bare Mo(110), reaction Ru(EtCp)2 → C14H17Ru* + H* (by C-H scission; Ru(EtCp)2 = bis(ethylcyclopentadienyl)ruthenium) at a full inhibitor layer of trimethoxy(propyl)silane (bound by Si(nPr)(OMe)3 → SiC5H13O2* + CH2O* + ½ H2; 2.0 per nm²), 1.54 nm² cell, gas at 10 Pa by transition-state theory on optB88-vdW//r2SCAN+rVV10 (remark: not checked against measurements; an unconfirmed saddle; assumes that the H is carried off; with estimated vibrations) -> log10 of the net rate per site in s⁻¹ at 150 °C, for this reaction in the absence of competing ones -1.7, log10 of the net rate per site in s⁻¹ at 250 °C, for this reaction in the absence of competing ones -1.7, log10 of the net rate per site in s⁻¹ at 350 °C, for this reaction in the absence of competing ones -1.6
Si, Pt_Si-Ga_Si associate, charge +1, atom: Si with 1 Pt at 2.35 Å and 3 Si at 2.37 to 2.38 Å, 2.3 Å from the defect by HSE06 ΔSCF on r2SCAN geometries (remark: such values missed their lab check; one k-point can split like atoms by about 0.3 eV; the frozen core may make Si's shifts 10 to 20% too large) -> Si 2p core-level shift relative to the perfect crystal 0.66 eV
O at an interstitial site in a-Ga₂O₃, site geometry at q = 0: peroxide, O(1)–Ga 1.97, 2.01 Å, O(2)–Ga 1.88, 2.12 Å, EF = EC, ½O₂ reference by HSE06 (relaxed in HSE06) (remark: a learned potential made the glass; not checked against measurements, and a related check on crystals missed; one site in one model) -> E_f (q = 0) 1.05 eV, E_f (q = -1) -0.27 eV, E_f (q = -2) -2.63 eV
the reaction COH* → OH* + C* on Co(0001) by RPBE//rev-vdW-DF2 (remark: not checked against measurements) -> reaction energy with each species adsorbed separately 0.30 eV
amorphous-phase InGaZnO₄, Ga atom (bonded to 4 O; 3.67 Å from the defect) at an O vacancy holding one H (charge -1; as H on metal; the missing O was bonded to 1 In, 1 Ga and 1 Zn; nearest metals In at 1.6 Å, Ga at 1.7 Å, Zn at 2.5 Å, Zn at 2.7 Å and Ga at 3.7 Å) by r2SCAN (remark: not checked against measurements; a learned potential made the glass; metals trap two of the electrons, and in HSE06 such forms are almost never as stable as charge +1; without the cell's charged background, about 0.2 eV higher per unit of positive charge; with the core hole its sign may differ) -> initial-state ΔBE(Ga 1s) vs. the Ga mean in the defect-free film -0.46 eV, Ga 1s binding energy shift in the initial-state approximation, relative to the same atom without the defect 0.01 eV
wurtzite ZnO(0001) with a bridging hydroxyl coverage of 5.6 OH/nm², reaction O-H* + SiMe3(NMe2) → O-SiMe3* + HNMe2 (first ligand exchange), 1.08 nm² simulation cell by RPBE//r2SCAN+rVV10 (remark: not checked against measurements; the polar slab has an unscreened field) -> ΔE_rxn from the separated reactants to the separated products -0.42 eV, reaction energy ΔE, separated reactants → adsorbed products (before desorption) -0.32 eV, E_des of the gaseous product -0.10 eV
wurtzite ZnO containing 4.17 at.% beryllium relative to total cations, zero pressure, one Zn₄₆Be₂O₄₈ SQS by HSE06 (remark: this method missed its lab check) -> calculated bandgap (counting any defect levels) 2.65 eV
process Mo(NH₂)Cl(a) → Mo(HCl)(NH)(a) on a β-Mo₂N(001) slab terminated by Mo/N by harmonic transition-state theory on r2SCAN+rVV10//rev-vdW-DF2 (remark: the same calculation in rev-vdW-DF2 missed its lab check on barriers) -> log10(k_−1/s⁻¹), reverse step, T = 300 °C 12.7
chlorinated α-Al2O3(0001), with 5.1 terminal Cl and 5.1 bridging OH per nm², etch step *AlCl + *OH + HCl(g) → *AlCl-Cl + H2O(g) (HCl turning OH into H2O), in-plane supercell area: 1.37 nm2 by r2SCAN+rVV10 -> new Al–Cl bond length in the product 2.15 angstrom
gaseous HfO, name: hafnium monoxide by PBE0-D3(BJ)//ωB97X-D3(BJ) -> adiabatic ionisation potential (AIP) 7.73 eV
zinc-blende SiGe (space group F-43m), N on Si's site, an ordered alloy, charge 0, Td symmetry by r2SCAN (remark: the cell may be too small; may depend on the cell's size and k-points) -> ⟨d(N–Ge)⟩ over 4 Ge neighbors of the defect N 2.145 angstrom, total spin moment m_spin 1 μ_B
a-In–Ga–Zn–O with cation ratio In:Ga:Zn = 2:1:1, O atom (bonded to 1 In, 1 Ga and 2 Zn at 1.88 to 2.25 Å), quenched, defect-free, sample ID 3 by r2SCAN (remark: such values missed their lab check; a learned potential made the glass; the sign means little, as η is near 1) -> ¹⁷O quadrupolar coupling constant C_Q -2.48 MHz, quadrupolar asymmetry 0.92
elementary step Al(C₂H₅)₂Cl* + * → Al(C₂H₅)₂* + Cl* on Al₃Ta(110) with Al termination by rev-vdW-DF2 (remark: this method puts whole depositions too far uphill) -> reaction energy with each species adsorbed separately 0.47 eV
bare Cu(100), ordered monolayer of the sulfonic acid C12H26O3S (R-SO3H → RSO3* + ½ H2, R = dodecyl) by rev-vdW-DF2 (remark: not checked against measurements; a small difference, which magnifies errors) -> reaction energy ΔEr per molecule inserted into the monolayer (from 3.94 to 4.51 molecules/nm², negative if downhill) -2.7 eV, reaction energy ΔEr per molecule inserted into the monolayer (from 4.51 to 5.26 molecules/nm², negative if downhill) -0.4 eV
SiCl₄(a) → SiCl₃(a) + Cl(a) on Si-terminated t-MoSi₂(112) predosed to a coverage of 7.3 N atoms/nm², periodic surface cell of 1.24 square nanometres by rev-vdW-DF2 (remark: not checked against measurements; the surface itself rearranges; the layer rearranges into a lower form than its reference; the layer has a lower arrangement that the search missed; may include a further rebuilding of the surface) -> reaction energy with each species adsorbed separately -0.92 eV
pseudomorphic Co on Pt(111) by RPBE (remark: the same calculation in r2SCAN+rVV10 missed its lab check on wetting) -> formation energy per atom of monolayer 1 relative to the unstrained bulk metal (negative = wetting) 0.37 eV, energy per atom to add ML 2, referenced to strain-free bulk metal 0.06 eV, energy per atom to add ML 3, referenced to strain-free bulk metal 0.28 eV, change in surface energy on adding the first monolayer, relative to the bulk metal 0.86 J m-2, energy released per atom on forming the first monolayer from free gas-phase atoms (positive if exothermic) 3.98 eV, energy per atom to bury the first monolayer beneath the top substrate layer -0.73 eV
fluorosilicate glass (SiOF) with 7% F (modelled as Si36F8O68), one NH3 molecule, at one cell's bottleneck, in a ring of 10 Si and 10 O atoms, centred 1.72 Å from the nearest atom of the undisturbed glass, closest contact N to Si 2.00 Å by transition-state theory on r2SCAN+rVV10 (remark: not checked against measurements; the glass is a bond-switching model; may hold only below about 10^5 Pa; uncertain by an order of magnitude or more; a real film may be far more permeable) -> log10 permeability coefficient (mol m⁻¹ s⁻¹ Pa⁻¹) for that cell at 25 °C, dilute gas -21.6
monoclinic (P21/c) Hf0.5Zr0.5O2 with Se on 3.12% of the anion sites, zero pressure, one Hf₁₆Zr₁₆O₆₂Se₂ SQS by LDA -> average low-frequency dielectric constant at constant strain 20.1, smallest principal component of the clamped static dielectric tensor 16.2, intermediate principal value of the clamped static dielectric tensor 21.5, highest principal component of the static clamped-strain permittivity 22.7
atomic Cl adsorbed on Al-terminated θ-CuAl2(001) by optB88-vdW//rev-vdW-DF2 (remark: the same calculation in rev-vdW-DF2 missed its lab check on binding energies) -> harmonic Gibbs free energy of adsorption at 10 Pa and 200 °C -2.99 eV, harmonic Gibbs free energy of adsorption at 10 Pa and 300 °C -2.79 eV, harmonic Gibbs free energy of adsorption at 10 Pa and 400 °C -2.60 eV
RuAl(110) (clean surface), surface Ru atom (bonded to 6 Al and 4 Ru, and to C and O of the adsorbate; 0.1 Å above the adsorbate-free surface's top heavy atom; one of 2 alike) beside intact adsorbed Co(CO)3(NO), surface coverage 1.00 nm⁻² by PBEsol ΔSCF on r2SCAN+rVV10 geometries (remark: its lab check passed, but had no case like this; its calibration, in a metal, may not carry over; at best metastable, as a reacted form is lower) -> Ru 3d5/2 binding energy (referenced to the Fermi level, calibrated to one measured line) 278.86 eV
substrate-free film of 2 cation layers cut parallel to (0001) from a wurtzite-type GaN crystal (P63mc), 2×2 cell (35 Å²), adsorbed ion pairs at 3 per cell, F⁻ on the positive face, H⁺ on the negative face by r2SCAN+rVV10 (remark: not checked against measurements; rough, as the bare film leaves this phase) -> adsorption energy ΔE_ads of HF on the bare slab, normalized per pair of surface charges added (negative if stabilizing) -2.003 eV
CH₂CC* → CHCC* + H* on Rh(211) by harmonic transition-state theory on optB88-vdW//rev-vdW-DF2 (remark: the same calculation in rev-vdW-DF2 missed its lab check on barriers) -> lg(k_fwd/s⁻¹) at 200 °C 3.6, lg(k_fwd/s⁻¹) at 300 °C 5.4, lg(k_fwd/s⁻¹) at 400 °C 6.6, base-10 logarithm of the per-site reverse rate constant in s⁻¹ at 300 °C and unit coverages 6.8
monoclinic ZrO₂(001) ALD starting surface with 7.5 bridging hydroxyls (OH) per nm², reaction O-H* + ZrCp(NMe2)3 → O-Zr(C5H5)(NMe2)2* + HNMe2 (first ligand exchange), 1.07 nm² simulation cell by ωB97M-V//r2SCAN+rVV10 (remark: not checked against measurements; includes a rearrangement after desorption) -> E_des of the gaseous product -0.21 eV
a-In–Ga–Zn–O with cation ratio In:Ga:Zn = 3:1:1, O atom (bonded to 2 In, 1 Ga and 1 Zn; 2.91 Å from the defect) at an O vacancy holding one H (charge -1; as H on metal; the missing O was bonded to 2 In and 2 Zn; nearest metals Zn at 2.0 Å, In at 2.3 Å, In at 2.4 Å, Ga at 2.5 Å and Zn at 2.6 Å) by HSE06 on r2SCAN geometries (remark: such values missed their lab check; a learned potential made the glass; it may ionize in a larger cell; metals trap two of the electrons, and in HSE06 such forms are almost never as stable as charge +1) -> ¹⁷O quadrupolar coupling constant C_Q -2.76 MHz
dried amorphous SiO₂ surface with strained, exposed Si and a free OH density of 1.4 nm⁻², Al atom (in C5H13AlO; bonded to 2 C and O, and to O of the surface) of reacted AlMe2(OiPr) (inserted into a surface Si-O bond), surface coverage 0.69 nm⁻² by PBEsol ΔSCF on r2SCAN+rVV10 geometries (remark: not checked against measurements; one small patch, and a learned potential made the glass; the surface is metastable, as it has a lower form; other products may be lower) -> Al 2p3/2 CLS (ref. Al bonded to O and 2 C in gas-phase DMAI) -0.44 eV
vacuum-separated HfO₂ (1̄11) slab containing 6 cation layers and constructed from the monoclinic structure (space group P21/c), bare, doped with 1 Al for Hf and 1 F for O per 44 Å² cell, dopants in the outermost cation layer by one-shot HSE06 on r2SCAN+rVV10 orbitals and geometries (remark: the same calculation in r2SCAN+rVV10 missed its lab check) -> ΔE_seg vs. mid-slab site (< 0 if segregation is favored) -1.116 eV per Al
GaP, Ge_P, global-minimum configuration found for each charge state by r2SCAN (remark: not checked against measurements) -> defect relaxation volume for q = 0 5.9 Å^3, rate of change of formation energy with (001) in-plane biaxial tensile strain at charge 0 -37 meV/%, dE_f/dε for uniaxial stress ∥ [110] (ε > 0 in tension, q = 0, min. over orientations) -40 meV/%, maximum ∂E_form/∂ε over orientations, uniaxial tension along [110] with lateral relaxation, charge state 0 3 meV/%
gaseous PH2(SiMe3) by PBE0-D3(BJ) -> dipole moment 1.53 D, E_HOMO -7.05 eV, calculated H-L gap 6.70 eV, ZPE 337.4 kJ/mol, standard entropy S° at 298 K 391 J/(mol K), harmonic wavenumber of the strongest infrared band 864 cm^-1
amorphous In-Ga-Zn oxide (In:Ga:Zn = 5:1:3), O atom (neighbours Zn at 1.98 Å (which has 4 O), In at 2.12 Å (5 O), In at 2.17 Å (5 O), In at 2.26 Å (6 O)), defect-free, quenched sample 4, 1 eV broadening, energy scale calibrated to ZnO's measured peak by r2SCAN with a full core hole (remark: such values missed their lab check; a learned potential made the glass) -> O K-edge absorption onset at a cross section of 0.25 Mb 531.94 eV, center of gravity of the O K-edge absorption from 528 to 548 eV 538.20 eV, E_peak (O K-edge XAS, peak 1 of 3) 534.2 eV, position of the 2nd of 3 oxygen K-edge absorption peaks 538.6 eV, energy of the 3rd of 3 peaks in the O K-edge XAS spectrum 540.5 eV
gas-phase dissociative electron attachment e⁻ + GaBr3(NHMe2) → GaBr3⁻ + HNMe2 by ωB97M-V//ωB97X-D3(BJ) (remark: not checked against measurements) -> thermochemical threshold Eth(0 K) -0.49 eV
reaction of [Ti(H₃SiO₄)(OH)(H₂O)₄]²⁺ with H₄SiO₄ in water to give [Ti(H₃SiO₄)₂(H₂O)₄]²⁺ and H₂O, ligand, in any protonation state: silicate by ωB97M-V/SMD//B3LYP-D4 with 12 explicit outer waters (remark: not checked against measurements, and ωB97M-V/SMD's mean absolute error on binding constants is 1.8 log units) -> log K at 25 °C -2.0, standard Gibbs energy of reaction (ΔrG°) at 25 °C 11.3 kJ/mol
gaseous CFClBrI⁻, doublet, anion of: bromochlorofluoroiodomethane by ωB97X-D3(BJ) -> R_C–F 1.349 angstrom, R_C–Cl 1.777 angstrom, R_C–Br 1.965 angstrom, R_C–I 2.741 angstrom, Br–C–Cl angle 109 deg, Br–C–F angle 108 deg